First-principles data

- PbSn3O4 (lead tin oxide) [Pmm2, No. 25], sheet, 1L: PBE+D3(BJ) (remark: doubtful) IP 5.26 eV
- PdNiSi2 (palladium nickel silicide) [Pmn21, No. 31], (010) facet, 5.4 Å thick layer: vdW-DF2 density of states within about 0.2 eV of the Fermi energy 0.648 states/eV per atom
- MgZnO2 (magnesium zinc oxide) [R-3m, No. 166], antimony incorporated on the magnesium sublattice (Sb(Mg)), biaxially strained by -1.6% in the (0001) plane ({111} in cubic notation), substituted fraction 1/7: RPBE (remark: doubtful: it includes the strain energy of another functional's geometry) substitution energy E_sub 7.65 eV
- Cd, (001) film, thickness ≈ 11 Å, Ag substituted for the outermost Cd: vdW-DF2 electron work function 4.36 eV
- Ta2O5 (tantalum oxide) [Pbam, No. 55], molybdenum incorporated on the tantalum sublattice (Mo(Ta)), 1 in every 8 substituted: GGA-PBEsol calculated largest spacing between adjacent energy levels near the Fermi level 2.200 eV, calculated highest occupied to lowest unoccupied eigenvalue gap 0.000 eV; vs observed: undoped Ta2O5 (phase not stated): band gap 4.2 eV (300 K)
- Ta-W compound TaW2 [Fmmm, No. 69], (001) facet, 13.5 Å thick layer: r²SCAN electron work function 4.91 eV
- LiCuClBr [P3m1, No. 156], (11-20) facet, 15.5 Å thick layer: HSE calculated direct band gap 3.589 eV
- Tl2Ga2STe3 [Cmcm]: DFT-LDA (remark: doubtful: it includes the strain energy of another functional's geometry) ΔEf -0.34 eV per atom
- Co-Pd-Ni compound Co2PdNi4 [C2/m, No. 12]: r²SCAN net magnetization 1.00 μB/atom
- Ga3PAsSb [Cm], (010) surface, 4.1 Å film: PET-OMAD-S (machine-learned potential) γ_surf 0.54 J/m²
- K2Na2H4Se3S [Cm]: PET-OMat-S+D3(BJ) (machine-learned potential) volume per atom 21.4 A^3/atom
- rocksalt RbCl [Fm-3m, No. 225], (001) facet, 13.1 Å thick layer: PBE+D3 (remark: doubtful: it includes the strain energy of another functional's geometry) γ_surf 0.20 J/m²